ordered Zn0.5Cd0.5Se [P3m1, #156], Ga_Zn defect (site 1 of 2), 1 of 8 replaced by DFT-r2SCAN (remark: doubtful) => energy of substitution 1.30 eV